crystal	symmetry	case	functional	remark	result
hexagonal FeSe	P63/mmc	Bi substituting for Se, 1 in 16	DFT (PBE)	-	density of states within about 0.4 eV of the Fermi level 1.138 states/eV per atom; spin polarisation near the Fermi level -45.35 %; net spin moment of the cell 37.66 μB; largest spin moment on one atom 2.484 μB
ScCdInO4	R3m	(11-20) surface, 8.5 Å film	DFT (LDA)	-	electron affinity 4.16 eV
TaNb$_2$P$_3$	P$\bar{6}$m2	neutral P monovacancy (next to 6 Nb), 24-atom cell	optB88-vdW	-	density of states within about 0.4 eV of the Fermi level 0.431 states/eV per atom
SiGe	P3m1	Sb substituting for Ge (site 5 of 6), 1 in 18	DFT (PBE)	doubtful: it includes the strain energy of another functional's geometry	substitution energy 1.07 eV
NbWS$_4$	Pmmn	-	PBE+D3(BJ)	-	density of states within about 0.4 eV of the Fermi level 0.428 states/eV per atom
ordered Ge$_{0.5}$Si$_{0.5}$O$_2$(110) slab	C222$_1$	10.2 Å film	DFT (PBE)	-	ionization energy 8.36 eV
GaAl$_3$N$_3$P(11$\bar{2}$0) slab	P3m1	6.6 Å film	DFT (PBE)	-	ionization energy 4.96 eV
TaW$_2$S$_6$	-	free-standing 2D crystal	DFT (r2SCAN)	-	formation energy -1.01 eV per atom
ScAlO$_3$ (scandium orthoaluminate)	R3c	-	PW91	-	hole mass (harmonic mean over directions) 1.099 m_e
2H-tungsten(IV) telluride	-	-	HSE06@PBE	doubtful: the step to a band edge, which was taken from another method's bands, may not hold here	calculated smallest direct gap 1.441 eV
zinc-blende InSb	F-43m	(110) surface, 11.5 Å film	PET-OMAD-S (machine-learned potential)	-	surface energy 0.42 J/m²
CoAgCu2	P-6m2	(11-20) surface, 3.9 Å film	MACE-MPA-0 (machine-learned potential)	-	surface energy 1.26 J/m²
SnGe$_3$SSe$_3$	R3m	free-standing 2D crystal, 2 layers	r2SCAN+rVV10	doubtful	work function 5.66 eV
In2GaP3	I-4m2	(100) surface, 6.1 Å film	PBEsol+D3(BJ)	-	ionization energy 5.06 eV
Nb$_2$CrMnP$_2$(100) slab	Pmn2$_1$	7.0 Å film	AM05	-	magnetic moment 0.54 μB per atom
cubic calcium ruthenium trioxide	Pm$\bar{3}$m	-	MACE-MPA-0 (machine-learned potential)	-	highest zone-centre vibration of the computed cell 743.2 cm⁻¹